Computed values

r²SCAN with HSE06 band edges predicts that $\mathrm{As_{S}}$ in Co$_3$InSnS$_2$ (R$\bar{3}$m) (in the growth limit that most favours this defect) has an E$_{form}$ at the VBM (q = 0) of 0.89 eV and an E$_{form}$ at the VBM (q = -1) of 0.89 eV.
r²SCAN with HSE06 band edges predicts that $\mathrm{Li_{i}}$ in Nb$_2$O$_2$(SO$_4$)$_3$ (Pna2$_1$) (in the growth limit that most favours this defect) has an E$_{form}$ at the VBM (q = +1) of -2.62 eV and an E$_{form}$ at the VBM (q = 0) of 1.25 eV.
r²SCAN+rVV10 with HSE06 band edges gives $\mathrm{V_{Se}}$ in BaSb$_2$Se$_4$ (P2$_1$/c) (crystallographic site 4e, x/a = 0.23, y/b = 0.16, z/c = 0.57) (remark: further charges may be stable) a (2+/+) thermodynamic transition level above the valence band edge of 0.59 eV, a (2+/+) thermodynamic transition level below the conduction band edge of 1.05 eV, a (+/0) thermodynamic transition level above the valence band edge of 0.66 eV and a donor ionization energy (+/0) of 0.99 eV.
HSE06 hybrid DFT gives $\mathrm{v_{Ba}}$ in Ba$_3$(VO)$_2$(PO$_4$)$_4$ (P$\bar{1}$) (site multiplicity 2, Wyckoff letter i, coordinates 0.42, 0.79, 0.41) a (2+/2-) thermodynamic transition level above the valence band edge of 1.27 eV and a (2+/2-) thermodynamic transition level below the conduction band edge of 1.95 eV.